When a (010)-oriented BaSn₅Te₆ surface (space group C2/m, #12) (13.6 Å film) is calculated with DFT (PBEsol), the electron affinity (EA) is 4.4 eV.